| crystal | case | method | remark | result |
|---|---|---|---|---|
| polar orthorhombic (Pca21) HfO2 with Ca on 6.25% of the cation sites and compensating vacancies on 3.12% of the O sites | (001) film at -2% biaxial strain, one quasi-random Hf30Ca2O62 cell, single domain, axis 1 the long one and 3 along the polarization as counted from fluorite | DFT-PBEsol | not checked against measurements | C11 405 GPa; C22 368 GPa; C33 399 GPa; C23 144 GPa; C13 140 GPa; C12 188 GPa |
| tetragonal perovskite barium metatitanate | Ga-for-Ba substitution (GaBa), atoms exchanged with reservoirs of the pure elements | hybrid DFT (HSE06) | the perfect host is probably unstable at 0 K; not checked against measurements | formation energy with the Fermi level at midgap 3.78 eV; equilibrium charge state for a mid-gap Fermi level 1 e; formation energy (charge +1, Fermi level at VBM) 2.09 eV; formation energy (charge -1, Fermi level at VBM) 7.89 eV |
| pristine m-HfO2(001) | ordered monolayer of the phosphonic acid C10H6F17O3P (R-PO(OH)2 → RPO3H* + H*, R = 1H,1H,2H,2H-perfluorodecyl, H* on a surface anion) | BEEF-vdW on rev-vdW-DF2 geometries | this kind of calculation missed its lab check; at one density or more, includes a rearrangement of the surface; at one density or more, protons moved, so the layer isn't quite the equation's product; at one density or more, the reference surface relaxed to a lower form | coverage Γ of lowest E per molecule (tested at 1.9, 2.53 and 3.79) 1.90 molecules/nm² |
| H/Si(111) (1 ML, on-top sites) | ordered monolayer of the alkyne C20H38 (Si-H* + R-C≡CH → Si-CH=CHR*, R = octadecyl) | optB88-vdW on rev-vdW-DF2 geometries | this kind of calculation missed its lab check | coverage Γ of lowest E per molecule (tested at 3.13, 3.91 and 5.21) 3.91 molecules/nm² |